First-principles data

Crystal, Theory, Result
insertion reaction of AlF with the H3Ge-Cl bond, "ωB97M-V (PySCF, def2-TZVPD, basis: jun-cc-pV(T+d)Z)", BE of the complex 17.86 kJ/mol; reaction energy E_rxn -156.29 kJ/mol
insertion reaction of SiH(NH2) with the H3Ge-F bond, r2SCAN (PySCF), BE of the complex 13.07 kJ/mol; energy of the insertion transition state relative to the free reactants -6.64 kJ/mol; reaction energy E_rxn -269.72 kJ/mol
the insertion of SiF(OH) into H3Ge-NH2, "OrbMol (a learned potential, on PBE0 structures)", BE of the complex 53.52 kJ/mol; energy of the insertion transition state relative to the free reactants 10.57 kJ/mol; reaction energy E_rxn -195.39 kJ/mol
insertion of AlCl into the H3Si–OH bond, "CCSD(T) (PySCF, jul-cc-pV(D+d)Z)", BE of the complex 29.36 kJ/mol; energy of the insertion transition state relative to the free reactants 47.76 kJ/mol; reaction energy E_rxn -116.16 kJ/mol
insertion of SiF2 into the H3Si–PH2 bond, "OrbMol (a learned potential, on PBE0 structures)", BE of the complex 14.69 kJ/mol; energy of the insertion transition state relative to the free reactants 114.17 kJ/mol; reaction energy E_rxn -112.53 kJ/mol
the insertion of Al(CH3) into H3SiH2Si-F, CCSD(T) at the basis limit, BE of the complex 8.03 kJ/mol; energy of the insertion transition state relative to the free reactants 11.68 kJ/mol; reaction energy E_rxn -191.25 kJ/mol
insertion of SiH2 into the H3Si–NH2 bond, CCSD(T) at the basis limit, BE of the complex 94.08 kJ/mol; energy of the insertion transition state relative to the free reactants -42.19 kJ/mol; reaction energy E_rxn -217.10 kJ/mol
insertion reaction of SnHF with the H3Si-F bond, "OrbMol (a learned potential, on PBE0 structures)", BE of the complex 34.92 kJ/mol; energy of the insertion transition state relative to the free reactants 109.67 kJ/mol; reaction energy E_rxn 24.59 kJ/mol
the insertion of SiH(NH2) into H3Si-PH2, "OrbMol (a learned potential, on PBE0 structures)", BE of the complex 9.49 kJ/mol; energy of the insertion transition state relative to the free reactants 67.16 kJ/mol; reaction energy E_rxn -142.26 kJ/mol
the insertion of Al(NH2) into H3Si-OCH3, CCSD(T) at the basis limit, BE of the complex 19.68 kJ/mol; energy of the insertion transition state relative to the free reactants 16.22 kJ/mol; reaction energy E_rxn -139.68 kJ/mol
insertion of AlH into the H3Ge–OH bond, MP2 (PySCF), BE of the complex 53.04 kJ/mol; energy of the insertion transition state relative to the free reactants -23.62 kJ/mol; reaction energy E_rxn -268.50 kJ/mol
insertion of AlH into the H3Ge–PH2 bond, r2SCAN (PySCF), BE of the complex 49.72 kJ/mol; energy of the insertion transition state relative to the free reactants 1.21 kJ/mol; reaction energy E_rxn -188.56 kJ/mol
insertion reaction of AlCl with the F3Si-Cl bond, "OrbMol (a learned potential, on PBE0 structures)", BE of the complex 9.08 kJ/mol; energy of the insertion transition state relative to the free reactants 79.87 kJ/mol; reaction energy E_rxn -100.69 kJ/mol
insertion of GaCl into the H3Si–SH bond, "OrbMol (a learned potential, on PBE0 structures)", BE of the complex 19.82 kJ/mol; energy of the insertion transition state relative to the free reactants 121.29 kJ/mol; reaction energy E_rxn -46.94 kJ/mol
insertion of SiH(SiH3) into the H3Si–PH2 bond, "ωB97M-V (Psi4, def2-TZVPD)", BE of the complex 110.51 kJ/mol; energy of the insertion transition state relative to the free reactants -23.30 kJ/mol; reaction energy E_rxn -225.31 kJ/mol
the insertion of SiF(NH2) into H3Si-Cl, "OrbMol (a learned potential, on PBE0 structures)", BE of the complex 8.49 kJ/mol; energy of the insertion transition state relative to the free reactants 60.48 kJ/mol; reaction energy E_rxn -123.61 kJ/mol
insertion of Si(OH)(NH2) into the H3Ge–NH2 bond, "OrbMol (a learned potential, on PBE0 structures)", BE of the complex 27.78 kJ/mol; energy of the insertion transition state relative to the free reactants 17.58 kJ/mol; reaction energy E_rxn -188.93 kJ/mol
insertion of AlCl into the H3Si–PH2 bond, CCSD(T) at the basis limit, BE of the complex 12.62 kJ/mol; energy of the insertion transition state relative to the free reactants 93.15 kJ/mol; reaction energy E_rxn -94.12 kJ/mol
insertion reaction of SiHF with the H3Si-F bond, "OrbMol (a learned potential, on PBE0 structures)", BE of the complex 23.83 kJ/mol; energy of the insertion transition state relative to the free reactants 20.44 kJ/mol; reaction energy E_rxn -192.91 kJ/mol
insertion reaction of SiCl2 with the H3Ge-Cl bond, CCSD(T) at the basis limit, BE of the complex 21.90 kJ/mol; energy of the insertion transition state relative to the free reactants 39.04 kJ/mol; reaction energy E_rxn -188.26 kJ/mol
the insertion of AlCl into H3Sn-NH2, "OrbMol (a learned potential, on PBE0 structures)", BE of the complex 78.60 kJ/mol; energy of the insertion transition state relative to the free reactants -19.29 kJ/mol; reaction energy E_rxn -132.31 kJ/mol
insertion of Al(CH3) into the H3Si–OH bond, HSE06 (Psi4), BE of the complex 21.41 kJ/mol; energy of the insertion transition state relative to the free reactants -4.21 kJ/mol; reaction energy E_rxn -175.56 kJ/mol
insertion reaction of SiF2 with the H3Si-F bond, r2SCAN (PySCF), BE of the complex 14.32 kJ/mol; energy of the insertion transition state relative to the free reactants 34.19 kJ/mol; reaction energy E_rxn -176.49 kJ/mol
insertion of Ga(SiH3) into the H3Sn–NH2 bond, "CCSD(T) (Psi4, jul-cc-pV(D+d)Z)", BE of the complex 55.95 kJ/mol; energy of the insertion transition state relative to the free reactants -5.44 kJ/mol; reaction energy E_rxn -169.30 kJ/mol